Calculated properties

1. tetragonal PbSi$_{6}$C$_{7}$ (space group I$\bar{4}$m2): GFN1-xTB (tight binding) atomic volume 12.0 Å³/atom
2. monoclinic InGa$_{2}$Al$_{3}$N$_{6}$ (space group Cm), -1.5% axial strain in the [100] direction: GW (G₀W₀@PBEsol) calculated minimum direct energy gap 3.718 eV
3. monoclinic Ge$_{7}$Se$_{6}$Te (space group C2/m), pressure: 1.5 GPa: DFT (LDA) calculated bandgap energy 0.00 eV
4. Hf4C3N (space group Pm-3m): PET-OMat-S (machine-learned potential) G$_{H}$ 183.8 GPa, E$_{VRH}$ 441.5 GPa, second-order elastic constant C$_{11}$ 523.2 GPa, second-order elastic constant C$_{12}$ 107.5 GPa, second-order elastic constant C$_{44}$ 169.3 GPa
5. ScSbSe$_{2}$Te, freestanding sheet, in-plane strain: +2%, biaxial: DFT-PBEsol E$_{strained}$ − E$_{unstrained}$ 5.956 meV per atom, avg. in-plane σ$_{2D}$ (tension > 0) 1.647 N/m
6. In5As4Sb (space group I-4m2): DFT-PBE calculated bandgap energy 0.00 eV
7. Cd2SbCl (space group R-3m): DFT-PBE DOS near E$_{F}$ (about ±0.2 eV) 0.277 states/eV per atom, average v$_{F}$ 6.797 10⁵ m/s
8. SnBi2Sb2Te7 (space group P3m1), +0.8% biaxial strain in the (0001) plane: DFT (LDA) (remark: doubtful: the gap is so narrow that the bands may be crossed or inverted) calculated bandgap energy 0.09 eV